{"compound": "gas-phase reaction BCl2(NHMe) → BCl2 + NHMe", "method": "a collision-limit estimate on PBE0-D3(BJ)", "remark": "not checked against measurements", "log10 of an upper bound on the high-pressure rate constant in s⁻¹ (200 °C)": -39.2, "log10 of an upper bound on the high-pressure rate constant in s⁻¹ (300 °C)": -29.0, "log10 of an upper bound on the high-pressure rate constant in s⁻¹ (400 °C)": -21.9}
{"compound": "gas-phase reaction MoO(NEt2)4 → MoO(NEt2)3 + NEt2", "method": "a collision-limit estimate on r2SCAN-D4//PBE0-D3(BJ)", "remark": "not checked against measurements", "log10 of an upper bound on the high-pressure rate constant in s⁻¹ (200 °C)": 5.8, "log10 of an upper bound on the high-pressure rate constant in s⁻¹ (300 °C)": 8.6, "log10 of an upper bound on the high-pressure rate constant in s⁻¹ (400 °C)": 10.6}
{"compound": "gas-phase reaction ReI3 → ReI2 + I", "method": "a collision-limit estimate on CCSD(T)//PBE0-D3(BJ)", "remark": "not checked against measurements", "log10 of an upper bound on the high-pressure rate constant in s⁻¹ (200 °C)": -6.7, "log10 of an upper bound on the high-pressure rate constant in s⁻¹ (300 °C)": -2.9, "log10 of an upper bound on the high-pressure rate constant in s⁻¹ (400 °C)": -0.2}
{"compound": "gas-phase reaction [ZnHCl]2 → 2 ZnHCl", "method": "a collision-limit estimate on r2SCAN-D4//PBE0-D3(BJ)", "remark": "not checked against measurements", "log10 of an upper bound on the high-pressure rate constant in s⁻¹ (200 °C)": 7.6, "log10 of an upper bound on the high-pressure rate constant in s⁻¹ (300 °C)": 9.1, "log10 of an upper bound on the high-pressure rate constant in s⁻¹ (400 °C)": 10.2}
{"compound": "the gas-phase reaction Ag(thd) → Ag + thd", "system": "thd: 2,2,6,6-tetramethyl-3,5-heptanedionato", "method": "a collision-limit estimate on r2SCAN-D4//PBE0-D3(BJ)", "remark": "not checked against measurements", "log10 of an upper bound on the high-pressure rate constant in s⁻¹ (200 °C)": -7.6, "log10 of an upper bound on the high-pressure rate constant in s⁻¹ (300 °C)": -3.1, "log10 of an upper bound on the high-pressure rate constant in s⁻¹ (400 °C)": 0.0}
{"compound": "gas-phase reaction ScCp2(SMe) → ScCp2 + SMe", "method": "a collision-limit estimate on r2SCAN-D4//PBE0-D3(BJ)", "remark": "not checked against measurements", "log10 of an upper bound on the high-pressure rate constant in s⁻¹ (200 °C)": -18.6, "log10 of an upper bound on the high-pressure rate constant in s⁻¹ (300 °C)": -12.0, "log10 of an upper bound on the high-pressure rate constant in s⁻¹ (400 °C)": -7.4}
{"compound": "the gas-phase reaction MgCp(iBu) → MgCp + iBu", "method": "a collision-limit estimate on r2SCAN-D4//PBE0-D3(BJ)", "remark": "not checked against measurements", "log10 of an upper bound on the high-pressure rate constant in s⁻¹ (200 °C)": -6.2, "log10 of an upper bound on the high-pressure rate constant in s⁻¹ (300 °C)": -1.7, "log10 of an upper bound on the high-pressure rate constant in s⁻¹ (400 °C)": 1.4}
{"compound": "the gas-phase reaction [Al(vinyl)Cl2]2 → 2 Al(vinyl)Cl2", "method": "a collision-limit estimate on ωB97M-V//PBE0-D3(BJ)", "remark": "not checked against measurements", "log10 of an upper bound on the high-pressure rate constant in s⁻¹ (200 °C)": 6.2, "log10 of an upper bound on the high-pressure rate constant in s⁻¹ (300 °C)": 8.5, "log10 of an upper bound on the high-pressure rate constant in s⁻¹ (400 °C)": 10.1}
{"compound": "the gas-phase reaction NbCl5(SMe2) → NbCl5 + Me2S", "method": "a collision-limit estimate on PBE0-D3(BJ)", "remark": "not checked against measurements", "log10 of an upper bound on the high-pressure rate constant in s⁻¹ (200 °C)": 8.8, "log10 of an upper bound on the high-pressure rate constant in s⁻¹ (300 °C)": 10.4, "log10 of an upper bound on the high-pressure rate constant in s⁻¹ (400 °C)": 11.5}
{"compound": "the gas-phase reaction ZnCp2 → ZnCp + Cp", "method": "a collision-limit estimate on PBE0-D3(BJ)", "remark": "not checked against measurements", "log10 of an upper bound on the high-pressure rate constant in s⁻¹ (200 °C)": -8.0, "log10 of an upper bound on the high-pressure rate constant in s⁻¹ (300 °C)": -3.3, "log10 of an upper bound on the high-pressure rate constant in s⁻¹ (400 °C)": 0.0}
{"compound": "gas-phase reaction Sn(thd)2 → Sn(thd) + thd", "system": "thd: 2,2,6,6-tetramethyl-3,5-heptanedionato", "method": "a collision-limit estimate on PBE0-D3(BJ)", "remark": "not checked against measurements", "log10 of an upper bound on the high-pressure rate constant in s⁻¹ (200 °C)": -17.5, "log10 of an upper bound on the high-pressure rate constant in s⁻¹ (300 °C)": -10.6, "log10 of an upper bound on the high-pressure rate constant in s⁻¹ (400 °C)": -5.8}
{"compound": "gas-phase reaction GaH2(NHMe) → GaH2 + NHMe", "method": "a collision-limit estimate on ωB97M(2)//PBE0-D3(BJ)", "remark": "not checked against measurements", "log10 of an upper bound on the high-pressure rate constant in s⁻¹ (200 °C)": -22.3, "log10 of an upper bound on the high-pressure rate constant in s⁻¹ (300 °C)": -15.2, "log10 of an upper bound on the high-pressure rate constant in s⁻¹ (400 °C)": -10.2}